First-principles data

Compound & Space group & Case & Functional & Result \\
\hline
SrIn3 & P63/mmc & Sr 3d core level, reference: strontium, in space group 225 & r²SCAN & core-electron binding energy (CEBE) measured from the Fermi level 133.22 eV; ΔBE -0.98 eV; initial-state component of the XPS chemical shift -1.03 eV; core-hole screening contribution to the binding energy shift 0.06 eV \\
AlTiN2 & P4/mmm & Ti 2p core level, reference: titanium, in space group 194 & r²SCAN & core-electron binding energy (CEBE) measured from the Fermi level 454.63 eV; ΔBE 0.83 eV; initial-state component of the XPS chemical shift 1.05 eV; core-hole screening contribution to the binding energy shift -0.21 eV \\
β-tungsten monoboride & No. 63 & XPS W 4f7/2 signal & HSE06 & core-electron binding energy (CEBE) measured from the Fermi level 31.71 eV \\
tetragonal hafnium telluride Hf$_5$Te$_4$ & No. 87 & XPS Hf 4f signal, reference: hafnium, in space group 194 & r²SCAN & core-electron binding energy (CEBE) measured from the Fermi level 14.31 eV; ΔBE 0.11 eV; initial-state component of the XPS chemical shift 0.21 eV; core-hole screening contribution to the binding energy shift -0.10 eV \\
monoclinic hafnium tritelluride & No. 11 & XPS Hf 4f signal, reference: hafnium, in space group 194 & r²SCAN & core-electron binding energy (CEBE) measured from the Fermi level 15.13 eV; ΔBE 0.93 eV; initial-state component of the XPS chemical shift 0.78 eV; core-hole screening contribution to the binding energy shift 0.14 eV \\
filled skutterudite YRu$_4$P$_{12}$ & - & XPS P 2p3/2 signal & HSE06 & core-electron binding energy (CEBE) measured from the Fermi level 128.58 eV \\
hexagonal Al$_7$C$_3$N$_3$ & No. 186 & XPS C 1s signal, reference: graphite, in space group 194 & r²SCAN & core-electron binding energy (CEBE) measured from the Fermi level 281.58 eV; ΔBE -2.82 eV; initial-state component of the XPS chemical shift -2.13 eV; core-hole screening contribution to the binding energy shift -0.68 eV \\
tetragonal calcium gold germanide CaAu$_2$Ge$_2$ & No. 139 & XPS Au 4f signal, reference: gold, in space group 225 & r²SCAN & core-electron binding energy (CEBE) measured from the Fermi level 84.82 eV; ΔBE 0.82 eV; initial-state component of the XPS chemical shift 0.74 eV; core-hole screening contribution to the binding energy shift 0.08 eV \\
tetragonal tantalum germanide Ta$_5$Ge$_3$ & No. 140 & XPS Ge 3d signal, reference: germanium, in space group 227 & r²SCAN & core-electron binding energy (CEBE) measured from the Fermi level 28.99 eV; ΔBE -0.37 eV; initial-state component of the XPS chemical shift -0.14 eV; core-hole screening contribution to the binding energy shift -0.23 eV \\
BaAg2Sn & R-3m & Sn 3d core level, reference: white tin, in space group 141 & r²SCAN & core-electron binding energy (CEBE) measured from the Fermi level 484.78 eV; ΔBE -0.12 eV; initial-state component of the XPS chemical shift -0.24 eV; core-hole screening contribution to the binding energy shift 0.12 eV \\
rock salt manganese mononitride & - & XPS N 1s signal, reference: TiN, in space group 225 & r²SCAN & core-electron binding energy (CEBE) measured from the Fermi level 396.46 eV; ΔBE -0.71 eV; initial-state component of the XPS chemical shift -0.30 eV; core-hole screening contribution to the binding energy shift -0.41 eV \\
HfCuSiAs & P4/nmm & As 3d core level, reference: arsenic, in space group 166 & r²SCAN & core-electron binding energy (CEBE) measured from the Fermi level 40.97 eV; ΔBE -0.73 eV; initial-state component of the XPS chemical shift -0.74 eV; core-hole screening contribution to the binding energy shift 0.01 eV \\
tetragonal indium bismuthide & No. 129 & XPS In 3d5/2 signal & HSE06 & core-electron binding energy (CEBE) measured from the Fermi level 441.37 eV \\
La4Ni3O10 & I4/mmm & Ni 2p core level, reference: NiAl, in space group 221 & r²SCAN & core-electron binding energy (CEBE) measured from the Fermi level 852.80 eV; ΔBE 0.00 eV; initial-state component of the XPS chemical shift 0.89 eV; core-hole screening contribution to the binding energy shift -0.89 eV \\
cubic aluminum titanium nitride AlTi$_7$N$_8$ & No. 225 & XPS N 1s signal, reference: TiN, in space group 225 & r²SCAN & core-electron binding energy (CEBE) measured from the Fermi level 397.15 eV; ΔBE -0.02 eV; initial-state component of the XPS chemical shift -0.12 eV; core-hole screening contribution to the binding energy shift 0.10 eV \\
tetragonal Sc-Ta-Al compound ScTa$_2$Al$_4$ & No. 139 & XPS Ta 4f signal, reference: tantalum, in space group 229 & r²SCAN & core-electron binding energy (CEBE) measured from the Fermi level 22.03 eV; ΔBE 0.43 eV; initial-state component of the XPS chemical shift 0.35 eV; core-hole screening contribution to the binding energy shift 0.08 eV \\